DFT results

polar orthorhombic (Pca21) ZrO$_2$ with Be on 3.12% of the cation sites and compensating vacancies on 1.56% of the O sites, in-plane cell vectors of the polar phase's (001) plane scaled by -2% biaxial strain, own orientation of lowest energy, one special quasi-random Zr$_{31}$BeO$_{63}$ cell by r²SCAN+rVV10 (remark: not checked against measurements) -> min(a$_{pc}$, b$_{pc}$, c$_{pc}$) 4.976 Å, intermediate pseudo-cubic cell parameter 5.164 Å, longest pseudocubic lattice constant 5.265 Å